MnPd7Sb2Te2 [I4/mmm]
functional: DFT (r2SCAN)
volume: 20 Å³/atom